Calculated properties

Task: estimate the transition-state theory on RPBE-D3(0) on r2SCAN+rVV10 geometries result for one Br atom on free-standing graphene with a divacancy (remark: not checked against measurements; bonds of the sheet break open; the atom probably desorbs more easily than it passes; rough, by a factor of ten or more; no tunnelling).
Answer: log10 of the jump frequency in s⁻¹ from the landing site over the through-membrane barrier at 25 °C -34.2 and log10 of the jump frequency in s⁻¹ from the landing site over the through-membrane barrier at 400 °C -8.7

Q: What does transition-state theory on rev-vdW-DF2 on r2SCAN+rVV10 geometries give for one S atom on free-standing monolayer h-BN with a four-atom hole (one N and its three neighbours) whose 6 rim atoms are replaced by O (remark: not checked against measurements; a lower path may be missing; the atom probably desorbs more easily than it passes; rough, by a factor of ten or more; no tunnelling)?
A: The log10 of the jump frequency in s⁻¹ from the landing site over the through-membrane barrier at 25 °C is -4.5 and the log10 of the jump frequency in s⁻¹ from the landing site over the through-membrane barrier at 400 °C is 4.2.

Q: What does transition-state theory on HSE06-D3(BJ) on r2SCAN+rVV10 geometries give for a single N2 molecule on free-standing monolayer hexagonal BN with a four-atom nanopore centred on a missing N, rimmed by 6 atoms each with one H (remark: not checked against measurements; rough, by a factor of ten or more; no tunnelling)?
A: The log10(k/s⁻¹) for crossing the permeation barrier, per pore, from the gas at 1 bar and 25 °C is -21.2 and the log10(k/s⁻¹) for crossing the permeation barrier, per pore, from the gas at 1 bar and 400 °C is -6.5.

Task: estimate the transition-state theory on rev-vdW-DF2 on r2SCAN+rVV10 geometries result for single Br atom on free-standing 1L h-BN with a single B vacancy rimmed by 3 substitutional O atoms (remark: not checked against measurements; bonds of the sheet break open; the atom probably desorbs more easily than it passes; rough, by a factor of ten or more; no tunnelling).
Answer: log10 of the jump frequency in s⁻¹ from the landing site over the through-membrane barrier at 25 °C -69.4 and log10 of the jump frequency in s⁻¹ from the landing site over the through-membrane barrier at 400 °C -24.6

Q: What does transition-state theory on RPBE-D3(0) on r2SCAN+rVV10 geometries give for a single He atom on a freestanding 1H-WSe2 monolayer with one Se vacancy in the top surface (remark: not checked against measurements; rough, by a factor of ten or more; no tunnelling)?
A: The log10(k/s⁻¹) for crossing the permeation barrier, per pore, from the gas at 1 bar and 25 °C is -81.9 and the log10(k/s⁻¹) for crossing the permeation barrier, per pore, from the gas at 1 bar and 400 °C is -32.6.

Q: What does transition-state theory on RPBE-D3(0) on r2SCAN+rVV10 geometries give for one Br atom on free-standing pristine monolayer 1H-WS2 (remark: not checked against measurements; bonds of the sheet break open; new bonds form within the sheet; the atom probably desorbs more easily than it passes; rough, by a factor of ten or more; no tunnelling)?
A: The log10 of the jump frequency in s⁻¹ from the landing site over the through-membrane barrier at 25 °C is -157.4 and the log10 of the jump frequency in s⁻¹ from the landing site over the through-membrane barrier at 400 °C is -63.6.

Q: What does transition-state theory on HSE06-D3(BJ) on r2SCAN+rVV10 geometries give for one Br atom on free-standing monolayer 1H-WSe2 with a double Se vacancy spanning both faces at minimum separation (remark: not checked against measurements; bonds of the sheet break open; new bonds form within the sheet; an electronic state is unsure; the atom probably desorbs more easily than it passes; rough, by a factor of ten or more; no tunnelling)?
A: The log10 of the jump frequency in s⁻¹ from the landing site over the through-membrane barrier at 25 °C is -36.3 and the log10 of the jump frequency in s⁻¹ from the landing site over the through-membrane barrier at 400 °C is -9.1.

Task: estimate the transition-state theory on HSE06-D3(BJ) on r2SCAN+rVV10 geometries result for a single F atom on a freestanding h-BN monolayer with one N vacancy (side-asymmetric relaxed defect, upper side defined by convention) (remark: not checked against measurements; only between two bound sites, not for getting free; leaving the opening costs more; rough, by a factor of ten or more; no tunnelling).
Answer: lg k (s⁻¹) for through-sheet crossing from the site reached on landing from above, 25 °C -48.4 and lg k (s⁻¹) for through-sheet crossing from the site reached on landing from above, 400 °C -14.4

Task: estimate the transition-state theory on HSE06-D3(BJ) on r2SCAN+rVV10 geometries result for single P atom on free-standing 1L h-BN with a single B vacancy rimmed by 3 substitutional O atoms (remark: not checked against measurements; bonds of the sheet break open; the atom probably desorbs more easily than it passes; assumes that the spin changes freely; rough, by a factor of ten or more; no tunnelling).
Answer: log10 of the jump frequency in s⁻¹ from the landing site over the through-membrane barrier at 25 °C -30.0 and log10 of the jump frequency in s⁻¹ from the landing site over the through-membrane barrier at 400 °C -7.5